## a-SiO2 slab with 4.1 surface OH per nm², MoOCl4 adsorbed on a full inhibitor layer of bis(dimethylamino)dimethylsilane (bound by SiMe2(NMe2)2 + H* → SiC4H12N* + C2H7N; 2.1 per nm²), 1.45 nm² supercell, gas pressure 10 Pa
transition-state theory on rev-vdW-DF2//r2SCAN+rVV10 results
remark: not checked against measurements; one patch of a glass that a learned potential made; the adsorbed precursor is ionized, so this holds only at about one per cell; the slab has a lower form; with estimated vibrations
base-10 logarithm of the equilibrium fractional coverage of the intact adsorbate at 400 °C, without reactions: -7.5